Within r2SCAN ΔSCF on r2SCAN+rVV10 geometries, a C atom (in C2H8NSi; bonded to 3 H and N; one of 2 alike) of the adsorbed product of the step O-SiH(NMe2)2* → O-SiH2(NMe2)* + MeN=CH2 (earlier: SiH(NMe2)3 binds at O-H and loses NMe2 as HNMe2) on OH-terminated α-cristobalite SiO2(101) bearing 4.9 single Si–OH groups per square nanometer (adsorption density 0.61 nm⁻²) (remark: not checked against measurements; the product may have lower forms) is found to have a C 1s binding energy shift with respect to C bound to 3 H and one N in gaseous tris(dimethylamino)silane of 0.29 eV, an initial-state component of the C 1s chemical shift with respect to C with one N and 3 H neighbours in tris(dimethylamino)silane vapour of 0.85 eV and a final-state (screening) part of the C 1s shift (relative to C bonded to 3 H and N in gaseous SiH(NMe2)3) of -0.56 eV.

Within RPBE ΔSCF on r2SCAN+rVV10 geometries, a C atom (in C2H6Al; bonded to 3 H and Al, and to Ru of the surface) of the adsorbed product of the step AlMe3 → AlMe2* + Me* on bare Ru(0001) surface (adsorption density 0.99 nm⁻²) (remark: not checked against measurements; the product may have lower forms) is found to have a ΔE_B(C 1s) relative to C bound to 3 H and Al in gaseous Me3Al, after adding the work function Φ of the adsorbate-free surface of -0.94 eV.